Computed values

r2SCAN+rVV10 gives the reaction PH3(g) → PH2* + H* (dissociative adsorption) at the two atoms of one dimer (bare Si and bare Si) on Cl/Si(001)-(2×1), Cl-covered everywhere but the reaction site (A = 2.36 nm² per surface cell) a transition-state interatomic distance of the P–Si bond made in the reaction of 2.28 angstrom, a transition-state interatomic distance of the H–Si bond made in the reaction of 2.05 angstrom, a d(P–H) at the TS (bond cleaved) of 1.58 angstrom and a lower bound on the size of the imaginary frequency along the reaction coordinate at the TS of 903 1/cm.